Calculated properties

formula & symmetry & functional & incompressibility [GPa] \\
\hline
CaMn2SbBi & P3m1 & PET-OMat-S (machine-learned potential) & 31 \\